luberoite (Pt<sub>5</sub>Se<sub>4</sub>), r²SCAN meta-GGA geometry, axes labelled c, a, b from longest to shortest | HSE06 + Boltzmann transport with a constant mean free path (remark: the same calculation in r2SCAN missed its lab check) | low-field ordinary Hall constant at 295 K, averaged over field directions (positive if hole-like): 1.49 ×10⁻¹⁰ m³/C
Si(111) with every top Si atom bearing a single H, etch step (*Si)SiBr3 → *SiBr + SiBr2(g) (SiBr2 leaving), 1.15 nm^2 surface supercell | RPBE//r2SCAN+rVV10 (remark: r2SCAN+rVV10 missed its lab check on desorption) | reaction energy to the separated products: 0.80 eV | desorption energy (E<sub>des</sub>) of the gas-phase product: -0.13 eV
amorphous Al<sub>2</sub>O<sub>3</sub> with 7.2×10¹⁴ OH/cm², trimethylaluminium adsorbed on a full inhibitor layer of bis(dimethylamino)dimethylsilane (bound by SiMe2(NMe2)2 + H* → SiC4H12N* + C2H7N; 1.8 per nm²), less one molecule per cell,, simulation cell cross-section 1.11 nm² | r2SCAN+rVV10 (remark: one patch of a glass that a learned potential made; the slab has a lower form) | nearest-neighbour distance from the molecule's Al to surface O: 1.91 Å | vertical distance of the precursor's Al above the undisturbed layer's highest heavy atom: -0.5 Å | net Bader charge of the adsorbed molecule: 0.02 e
hydrogenated amorphous carbon (a-C:H, 36 at.% H, C<sub>96</sub>H<sub>54</sub> cell), reaction C=C + HF → C(F)-CH of one molecule with one C=C bond, at one 1.37 Å bond picked for a low product, with the attacked C bonded to 1 H and 2 C, and the double bond's other C to 3 C at angles of 108° and 127° to the bond | PBE0-D3(BJ) on r2SCAN+rVV10 geometries (remark: the glass is a bond-switching model) | theoretical zone-center band gap of the bare supercell before adding the molecule: 3.67 eV | theoretical band gap E<sub>g</sub> of the simulation cell (Γ point, pre-reactive complex): 3.67 eV | theoretical zone-center band gap of the transition-state supercell: 3.09 eV | theoretical Γ-point band gap of the product supercell: 3.60 eV
gaseous Nb(OEt)4⁻, singlet, anion of: tetraethoxoniobium | PBE0-D3(BJ)//ωB97X-D3(BJ) | E<sub>el</sub>(S = 1) − E<sub>el</sub>(S = 0): 0.36 eV
isolated neutral K–Zn diatomic system, lowest-lying electronic state obtained | scalar-relativistic r2SCAN | HOMO energy at 1.8 Å: -2.16 eV | HOMO energy at 2 Å: -2.03 eV | HOMO energy at 2.2 Å: -1.93 eV | HOMO energy at 2.4 Å: -2.42 eV | HOMO energy at 2.6 Å: -2.44 eV | HOMO energy at 2.8 Å: -2.46 eV
Na and Ga co-doped wurtzite ZnO (8.33% and 8.33% of cation sites, respectively), stress-free, Zn<sub>40</sub>Na<sub>4</sub>Ga<sub>4</sub>O<sub>48</sub> SQS supercell, one configuration | r2SCAN (remark: not checked against measurements) | piezoelectrically stiffened longitudinal sound velocity along the c axis: 6.15 km/s
m-HfO<sub>2</sub>, W interstitial, charge -3, spin 1/2, about C1 symmetry, nucleus: Hf with 7 O at 2.05 to 2.24 Å, 4.4 Å from the atom with the most spin | DD-PBE0 on HSE06 geometries (remark: this charge is never the stable one) | atomic spin population (Voronoi partitioning): 0.007 electrons
reaction star-C4* → CCC* + C* on Al/Ir-terminated IrAl(110), star-C4: three bare carbon atoms around a fourth | rev-vdW-DF2 | r‡(C–C), breaking bond: 2.22 Å | TS imaginary mode frequency with a frozen slab (absolute value): 233 cm-1 | net Bader charge of the adsorbate at the transition state: -2.06 e | zero-point energy correction to the forward activation energy: -0.05 eV
Pca2_1 Hf<sub>0.5</sub>Zr<sub>0.5</sub>O<sub>2</sub> (010) slab in vacuum (6 cation layers), c is the polar axis, cation planes alternate between Hf and Zr, in-plane strain -1.5% (biaxial), nothing adsorbed | r2SCAN on r2SCAN+rVV10 geometries (remark: not checked against measurements) | surface formation energy (mean of both faces, relative to the equally strained crystal): 2.03 J m⁻² | total energy referenced to the zero-strain bulk monoclinic phase (space group P21/c): 625.4 meV per cation | energy of the bulk counterpart under the same strain above the strain-free bulk P21/c phase: 81.5 meV per cation | abs. face-to-face vacuum-level offset: 0.00 eV
bcc Fe (space group Im-3m), substitutional Al dopant | RPBE (remark: this method missed its lab check) | defect relaxation volume: 4.1 Å^3 | slope of the defect formation energy versus biaxial strain in the (110) plane (tensile positive): -50 meV/% | strain derivative of the defect formation energy under uniaxial tension along [100]: -13 meV/%
NaCl-type Al<sub>0.75</sub>Sc<sub>0.25</sub>N with In substituting 8.33% of the cations, stress-free, Al<sub>32</sub>Sc<sub>12</sub>In<sub>4</sub>N<sub>48</sub> SQS supercell, one configuration | LDA (remark: the same calculation in r2SCAN+rVV10 missed its lab check) | energy above the wurtzite phase: 122.6 meV per formula unit
the reaction SiI3OC(CH3)(CHC(CH3)(O))* → SiI2OC(CH3)(CHC(CH3)(O))* + I* on Co/Si-terminated CoSi(100) | rev-vdW-DF2 (remark: this method missed its lab check) | transition-state energy relative to the gas-phase reactant: -2.52 eV
amorphous indium gallium zinc oxide with an atomic ratio of In:Ga:Zn = 1:3:2, O atom (bonded to 2 In and 2 Ga; 2.46 Å from the defect) at an O vacancy holding one H (charge -1; as H on metal; the missing O was bonded to 1 In, 1 Ga and 2 Zn; nearest metals Zn at 1.4 Å, Ga at 1.6 Å, Zn at 2.3 Å, In at 2.4 Å and Ga at 3.4 Å) | r2SCAN (remark: such values missed their lab check; a learned potential made the glass; it may ionize in a larger cell; metals trap two of the electrons, and in HSE06 such forms are almost never as stable as charge +1) | ¹⁷O QCC (C_Q): 2.51 MHz | asymmetry parameter of the nuclear quadrupole interaction: 0.51
Cu(CH3CH(CH2)CH3) adsorbed on Al-terminated θ-CuAl2(001) | rev-vdW-DF2 (remark: this method missed its lab check) | E<sub>form</sub> (ref. Cu(s), CH<sub>4</sub>(g), H<sub>2</sub>(g)): 2.43 eV
clean GaN(11-20) surface, reaction In (adatom) + Ga (top layer) → In (top layer) + Ga (adatom) (incorporation of an adatom), periodic surface cell, 1.14 nm² | r2SCAN+rVV10 (remark: includes a rearrangement of the surface) | Bader charge of the In atom (as an adatom): 0.45 e | Bader charge of the In atom (in the top layer): 1.25 e
isolated neutral Li–B diatomic system, lowest electronic state found, relative to the separated-atom limit | scalar-relativistic ωB97M-V (remark: not checked against measurements) | interaction energy ΔE<sub>int</sub> at 0.05 Å: 3294.0 eV | interaction energy ΔE<sub>int</sub> at 0.07 Å: 2136.1 eV | interaction energy ΔE<sub>int</sub> at 0.1 Å: 1313.7 eV | interaction energy ΔE<sub>int</sub> at 0.125 Å: 954.2 eV | interaction energy ΔE<sub>int</sub> at 0.15 Å: 726.6 eV | interaction energy ΔE<sub>int</sub> at 0.2 Å: 457.8 eV
bixbyite In<sub>2</sub>O<sub>3</sub>, Cr at the In position, charge +1, spin 1, on the In site with 6 O at a mean 2.19 Å, about C2 symmetry, nucleus: In with 6 O at 2.12 to 2.32 Å, 3.82 Å from the atom with the most spin, mean of 2 alike | HSE06 (remark: the isotropic part lacks core polarization) | smallest-magnitude principal value of the ¹¹⁵In hyperfine tensor: 12.2 MHz | intermediate-magnitude principal value of the ¹¹⁵In hyperfine tensor: 12.2 MHz | A(¹¹⁵In) principal value (largest in magnitude): 14.1 MHz
W_1 on monolayer WSe<sub>2</sub> | r2SCAN+rVV10 (remark: this method missed its lab check on metal adatoms; the adatom is metastable, as it's lower once it enters or rearranges the surface) | E<sub>b</sub> of the adatom relative to the free atom (negative = bound): -1.177 eV
HfH⁻ + Cl dissociation channel of electron attachment to an isolated HfHCl molecule | CCSD(T)//ωB97X-D3(BJ) (remark: not checked against measurements) | 0 K thermochemical threshold energy: 4.82 eV
gas-phase dissociative ionization e⁻ + HfEtCl → HfCl⁺ + C2H5 + 2 e⁻ | r2SCAN-D4//ωB97X-D3(BJ) (remark: not checked against measurements; the spin-orbit correction may lower a closed shell slightly too much) | 0 K thermochemical threshold energy: 9.72 eV
the gas-phase dissociative ionization e⁻ + PhCF3 → C7H4F3⁺ (SMILES FC(F)(F)c1[c]cccc1) + H + 2 e⁻, parent molecule: trifluoromethylbenzene | ωB97M-V//ωB97X-D3(BJ) | 0 K thermochemical threshold energy: 13.53 eV
amorphous SiO<sub>2</sub> with 4.1×10¹⁴ OH/cm², reaction C3H9Si* + NH3 → C3H11NSi + H* at a full inhibitor layer of (dimethylamino)trimethylsilane (bound by SiMe3(NMe2) + H* → SiC3H9* + C2H7N; 2.8 per nm²), 1.45 nm² periodic slab, gas held at 10 Pa | transition-state theory on rev-vdW-DF2//r2SCAN+rVV10 (remark: r2SCAN+rVV10 missed its lab check on layers' densities and losses; one patch of a glass that a learned potential made; the slab has a lower form) | Arrhenius E<sub>a</sub> of the reaction from the adsorbed state at 250 °C: 1.18 eV | log10[k(250 °C)/s⁻¹] for the adsorbed precursor state reacting: -0.8 | log10 of the backward rate constant (s⁻¹) at 250 °C: 4.1 | E<sub>a</sub> for desorption of the gaseous product (Arrhenius, 250 °C): 0.76 eV | lg(k<sub>des</sub>/s⁻¹) for gaseous product desorption, T = 250 °C: 10.9 | lg of the reactive collision probability at the surface at 250 °C: -14.1
reaction Ti(CH3CH(CH3)O)2(NH)* → Ti(CH3CH(CH3)OH)(CH3CH(CH3)O)N* on N/Ti-terminated TiN(100) | rev-vdW-DF2 (remark: this method missed its lab check) | barrier height from the adsorbed reactant to the transition state: 1.89 eV